First-principles data

## Zr4SnTe5 (C2/m, no. 12)
r2SCAN+rVV10 results
450 nm reflectance: 35 %
550 nm reflectance: 40 %
633 nm reflectance: 40 %
650 nm reflectance: 40 %

## Dy2MgGe2 (P4/mbm, no. 127)
r2SCAN meta-GGA results
450 nm reflectance: 47 %
550 nm reflectance: 48 %
633 nm reflectance: 47 %
650 nm reflectance: 46 %

## Y2Au2Zn (P4/mbm, no. 127)
r2SCAN meta-GGA results
450 nm reflectance: 42 %
550 nm reflectance: 50 %
633 nm reflectance: 63 %
650 nm reflectance: 65 %

## Ca2PdAl7 (P-4m2, no. 115)
r2SCAN meta-GGA results
450 nm reflectance: 63 %
550 nm reflectance: 61 %
633 nm reflectance: 59 %
650 nm reflectance: 59 %